| Formula | Symmetry | Theory | Surface energy per unit area [J/m^2] |
|---|---|---|---|
| (0001)-oriented trigonal Pb2Hf2Y2C3 surface | P-3m1 | r2SCAN | 0.43 |